DFT results

trigonal CGe3(11-20) surface [P3m1], 7.2 Å film
functional: PBEsol
⟨dNN⟩: 2.078 Å
distance between the top and bottom atomic planes of the slab: 7.119 Å
separation of the closest pair of atoms: 1.891 Å

CaRuO3 [I4/mcm]
functional: PBEsol
ρ: 5.574 g/cm^3
⟨dNN⟩: 2.026 Å
lattice parameter along the a axis: 5.463 Å
cell parameter along the c axis: 7.551 Å
mean bond length at the Ca site for 12-fold coordination: 2.729 Å